Calculated properties

1. aqueous Ga(OH)F(H2O)-OGa(OH)2(H2O) + HF reaction (Ga–O cleavage, Ga2O3 cluster model), with 3 extra explicit water molecules and 1 M etchant, route where the new group first attaches to the metal: LC-ωPBE-D3(BJ)/SMD//B3LYP-D4 (remark: this method missed its lab check; includes the metal's uptake of water; the metal may hold too few waters; forms with a further bridge, which can be much lower, were left out) Gibbs energy of the reactant complex relative to the separated reactants (25 °C) 0.4 kJ/mol, Gibbs energy of the first transition state relative to the separated reactants (Ga-F forms and 2 H transfers, 25 °C) 19.7 kJ/mol, Gibbs energy of the intermediate relative to the separated reactants (with the bond whole and a new group other than water on the metal, 25 °C) -30.6 kJ/mol, Gibbs energy of the second transition state relative to the separated reactants (Ga-O breaks, 25 °C) 7.2 kJ/mol, Gibbs energy of the product complex relative to the separated reactants (25 °C) -13.0 kJ/mol
2. pair of neutral P and Y atoms in vacuum, most stable electronic state found, E = 0 for the dissociated atoms: scalar-relativistic CCSD(T) (remark: not checked against measurements; less sure, as one determinant describes the pair poorly) interaction energy (1.4 Å apart) 21.12 eV
3. diamond cubic silicon [Fd-3m, cubic], lattice vacancy neighboring a Cl interstitial defect, total magnetization (μB): 0 for q = +1, 1 for q = 0: r²SCAN (remark: may be a broken-symmetry spin state; such barriers missed their lab check, and real ones can be far lower) Marcus capture barrier (hole capture at charge 0) 0.34 eV
4. clean (110) surface of tungsten, bis(diethylamino)silane adsorbed on a full inhibitor layer of butanethiol (bound by BuSH → C4H9* + S* + ½ H2; 2.7 per nm²), less one molecule per cell,, 10 Pa gas pressure, 1.48 nm² cell: transition-state theory on optB88-vdW//r2SCAN+rVV10 (remark: not checked against measurements; with estimated vibrations) log10 of the equilibrium fractional coverage by the intact molecule, ignoring reactions (250 °C) 0.0
5. the reaction NH3* + Br* → NH2* + HBr* on Mo(110) precovered with 6.2 Br per nm², 1.12 nm² cell: optB88-vdW//rev-vdW-DF2 (remark: the same calculation in rev-vdW-DF2 missed its lab check on clean surfaces' barriers; the barrier may be too high, as the path starts above the reactants' lowest state) activation barrier from the separately adsorbed reactants 2.22 eV, reverse activation barrier from the separately adsorbed products 0.60 eV
6. the transition state of the gas-phase protolysis TaBr5 + HCOOH → Ta(HCOO)Br4 + HBr, singlet path: ωB97X-D3(BJ) H-Br distance (forming bond) 1.43 Å, H-Br Mayer bond order (forming bond) 0.95
7. hydroxylated monoclinic ZrO2(-111) facet bearing 4.5 bridging OH groups per square nanometer, reaction MoO2Br2 → MoO2Br* + Br*, 10 Pa gas pressure, 1.33 nm² cell: transition-state theory on optB88-vdW//r2SCAN+rVV10 (remark: r2SCAN+rVV10 missed its lab check on sticking probabilities; an approximate top, which may be no true saddle; an unconfirmed saddle; includes a rearrangement of the surface; the adsorbed molecule has a nearly broken bond; with estimated vibrations) log10 of the rate constant of the reaction from the adsorbed state in s⁻¹ (250 °C) 11.7
8. amorphous multicomponent oxide with In, Ga and Zn cations in a mole ratio of 4:1:1, O atom (bonded to 3 In and 1 Zn; 2.60 Å from the defect) at an O vacancy holding two H (charge +2; as one H on metal and a hydroxyl; the missing O was bonded to 3 In and 1 Zn; nearest metals Zn at 1.9 Å, In at 2.1 Å, In at 2.2 Å, In at 2.4 Å and In at 3.6 Å): r²SCAN (remark: such values missed their lab check; a learned potential made the glass) quadrupole coupling C_Q of ¹⁷O 4.40 MHz, field-gradient asymmetry η 0.45